Computed values

## 2H-phase MoS$_{2}$ (P63/mmc) with 4.17% Sn-for-Mo substitution (dopant concentration 7.7×10²⁰ cm⁻³), bulk layered crystal, periodic array of neutral dopants, at the undoped r2SCAN+rVV10 lattice, site symmetry mm2, no spin-orbit coupling
TASK on r2SCAN+rVV10 geometries results
remark: not checked against measurements; another form is close in energy, and other methods may prefer it; its carriers are neither clearly free nor bound
shift on doping of the fourth-lowest level into which the conduction band edge splits (majority spin): -0.007 eV
spectral weight of the fourth-lowest level into which the conduction band edge splits (majority spin): 22 %
shift on doping of the fifth-lowest level into which the conduction band edge splits (majority spin): 0.115 eV
spectral weight of the fifth-lowest level into which the conduction band edge splits (majority spin): 23 %
shift on doping of the sixth-lowest level into which the conduction band edge splits (majority spin): 0.371 eV
spectral weight of the sixth-lowest level into which the conduction band edge splits (majority spin): 7.0 %

## 2H-phase MoTe$_{2}$ (P63/mmc) with 4.17% Sn-for-Mo substitution (dopant concentration 5.4×10²⁰ cm⁻³), bulk layered crystal, periodic array of neutral dopants, at the undoped r2SCAN+rVV10 lattice, no spin-orbit coupling
TASK on r2SCAN+rVV10 geometries results
remark: not checked against measurements
shift on doping of the fourth-lowest level into which the conduction band edge splits (majority spin): 0.243 eV
spectral weight of the fourth-lowest level into which the conduction band edge splits (majority spin): 21 %
shift on doping of the fifth-lowest level into which the conduction band edge splits (majority spin): 0.303 eV
spectral weight of the fifth-lowest level into which the conduction band edge splits (majority spin): 7 %